Computed values

bond cleavage in MoF$_{6}$* forming MoF$_{5}$* + F* on Si-terminated tetragonal MoSi$_{2}$(112) after preadsorption of 9.7 F atoms nm⁻², 1.24 nm² of surface per periodic cell by rev-vdW-DF2 (remark: this method missed its lab check on clean surfaces' barriers; the surface itself rearranges; the layer rearranges into a higher form than its reference, and a lower one may exist; an adsorbed state may be short-lived; it may split as it lands; the barrier may be too high, as the path starts above the reactants' lowest state; may include a further rebuilding of the surface) → reverse activation barrier from the separately adsorbed products 0.22 eV